DFT results

crystal; symmetry; system; functional; calculated energy band gap [eV]
MgAuZn2Se4; I-42m; -; WC; 0.00
MgTi2C; R3m; -; optB86b-vdW; 0.00
β-HfMo2O8; C2/c; +2% biaxial strain in the (001) plane, other dimensions held; optB86b-vdW; 2.91
CuGaSTe; I212121; -; r2SCAN+D3(BJ)-ATM; 0.72